1. orthorhombic Hf2SnGeO8 in No. 65, ε_biax = -0.5% in the (001) plane: HSE06@PBE calculated Eg^dir 3.828 eV
2. monoclinic Cu4In3AlO8 in No. 10, ε_[001] = -1%, uniaxial: revTPSS calculated Eg^dir 0.647 eV
3. ZrSi3O8 in P3, -0.8% uniaxial strain along [0001]: r2SCAN calculated Eg^dir 5.736 eV
4. orthorhombic B4Al2P5As in No. 25: r2SCAN calculated Eg^dir 0.368 eV
5. orthorhombic AlB3N4 in No. 44, under 1.5 GPa pressure: rev-vdW-DF2 calculated Eg^dir 2.634 eV
6. trigonal calcium nitride fluoride in No. 164: PBEsol calculated Eg^dir 1.668 eV
7. cubic Ca3CdF8 in No. 221: PBEsol calculated Eg^dir 4.953 eV
8. La2Se2HI in Pmm2: GW (G0W0@PBE) calculated Eg^dir 1.115 eV
9. wurtzite zinc(II) oxide in No. 186: PBE calculated Eg^dir 0.718 eV [experiment: band gap 3.2 eV (bulk)]
10. trigonal SnPtS4 in No. 156, ε_biax = +1.6% in the (0001) plane: LDA calculated Eg^dir 1.244 eV
11. trigonal Rb2CuSbCl6 in No. 164: HSE06+D3(BJ) calculated Eg^dir 3.484 eV
12. trigonal carborundum in No. 156: PBE+D3(BJ) calculated Eg^dir 2.871 eV [experiment: SiC (cubic, F-43m): smallest direct gap 6.0 eV (300 K)]